First-principles data

EAM (force field) run on Mo3Co4Ni5 in P4/mmm, no. 123, ε = -2.25% along [110], all other strain components zero finished: σ_uniaxial (tensile > 0) = -6.782 GPa
r2SCAN+D3(BJ) run on As2SSe2 in R-3m, no. 166, at 8 GPa finished: unit-cell parameter a = 3.614 Å, c = 25.64 Å, mass density = 5.836 g/cm^3, mean nearest-neighbour (NN) spacing = 2.566 Å, minimum first-shell coordination distance d_min of As = 2.553 Å, maximum first-shell bond length around arsenic = 2.617 Å
r2SCAN+D3(BJ) run on Sc4P3S in Cmmm, no. 65 finished: formation enthalpy = -1.93 eV per atom
HSE06 run on LaAg5Se4 in C2/m, no. 12, -1.6% biaxial strain parallel to (100) finished: calculated smallest direct gap = 0.465 eV
r²SCAN run on K2HfPoO6 in Fm-3m finished: formation enthalpy = -2.13 eV per atom
PBEsol run on Cr6FeNi5 in Immm finished: formation enthalpy = 0.30 eV per atom
PBE0 run on CdTeMoO6 in P-421m, no. 113, +2% strain applied along the [110] axis finished: calculated smallest direct gap = 5.158 eV [measured: unstrained CdTeMoO6 (tetragonal, P-421m): band gap = 3.59 eV]
PBEsol run on Ag2Sn2Te3 in P21/c, no. 14 finished: formation enthalpy = -0.09 eV per atom
PBEsol run on Ta2TiSiC4 in P3m1, +2% biaxial strain in the (10-10) plane, other dimensions held finished: near-Fermi-level density of states (DOS, window half-width ≈ 0.2 eV) = 0.485 states/eV per atom, total energy per atom referenced to zero strain = 13.55 meV atom⁻¹, avg. in-plane stress (+ = tension) = 8.176 GPa
r2SCAN+D3(BJ) run on TaW3S4Te4 in Pm, no. 6 finished: unit-cell parameter a = 5.836 Å, b-axis length = 3.357 Å, c = 13.62 Å, mass density = 8.532 g/cm^3, mean nearest-neighbour (NN) spacing = 2.523 Å, β (conventional cell) = 90.28 degrees
r2SCAN+D3(BJ) run on HfTiVTe6 in P3m1 finished: magnetization M = 0.15 μB/atom
LDA run on Pd2Ni3In2 in C2/m, no. 12 finished: near-Fermi-level density of states (DOS, window half-width ≈ 0.2 eV) = 0.674 states/eV per atom